DFT results

crystal, space group, system, method, result
Pt, "I4/mmm, #139", -, DFT (PBEsol), "near-Fermi-level density of states (DOS, window half-width ≈ 0.4 eV) 1.056 states/eV per atom"
rhombohedral Sb2Te3, R-3m, "Cr substituting for Sb, 1 in 14", HSE06+D3(BJ), net spin magnetisation per cell 3 μ_B; largest local spin magnetic moment μ_spin 3.290 μ_B
Co1 Ga1 Mn1 Nb1, "F-43m, #216", -, PBEsol+DMFT, highest long-lived on-site d-electron moment in the paramagnetic (PM) phase 0.213 μ_B; highest instantaneous on-site magnetic moment of the d electrons 1.842 μ_B; quasiparticle mass enhancement factor m*/mb 1.407
Mg2Cd3SeTe4, R3m, "(11-20) surface, 4.5 Å film", hybrid DFT (HSE06), nearest-neighbor distance averaged over all atoms 2.679 Å; film thickness t from the outermost nuclear positions 2.915 Å; shortest interatomic distance d_min 2.515 Å
Mn1 Zn1 Zr2, "P4/mmm, #123", "neutral Mn-on-Zn antisite defect, supercell of 32 atoms", DFT (r2SCAN), mean radial shift ⟨Δr⟩ of the defect's first neighbours (negative if inward) -0.059 Å; maximum host-atom displacement 0.061 Å
Ag2 S3 Se1 Sn1 Sr1, "P1, #1", "substitutional Bi impurity at the Sn site, 1 out of 4", DFT (r2SCAN), length of lattice vector a 6.329 Å; lattice parameter b 6.434 Å; unit-cell parameter c 6.457 Å; avg. dopant–NN distance (4 neighbors) 2.692 Å; relative change in volume per atom 0.123 %
Hf2 Se2 Te4 Zr1, "P3m1, #156", "substitutional Sb impurity at the Se site (next to 3 Zr), 1 out of 8", rVV10, "near-Fermi-level density of states (DOS, window half-width ≈ 0.4 eV) 0.265 states/eV per atom"
C1 La4 Se3(110) surface, "P2/c, #13", 10.7 Å thick, DFT (PBEsol), "near-Fermi-level density of states (DOS, window half-width ≈ 0.2 eV) 0.402 states/eV per atom"
IrO3, R-3c, "(11-20) surface, 7.2 Å film", DFT (r2SCAN), nearest-neighbor distance averaged over all atoms 1.827 Å; film thickness t from the outermost nuclear positions 7.796 Å; shortest interatomic distance d_min 1.721 Å
CaPtGe, P213, -, DFT (r2SCAN), "near-Fermi-level density of states (DOS, window half-width ≈ 0.4 eV) 0.275 states/eV per atom"
Al1 Ga3 Mg2 O8, "Cm, #8", -, DFT (r2SCAN), density ρ 4.888 g/cc; nearest-neighbor distance averaged over all atoms 1.908 Å; length of lattice vector a 10.08 Å; lattice parameter b 5.838 Å; unit-cell parameter c 5.838 Å; angle between the a and c axes of the conventional cell 125.3 degrees
Cd5 S1 Se1 Te3, "Cm, #8", -, PET-OMat-S (machine-learned potential), formation energy -0.51 eV atom⁻¹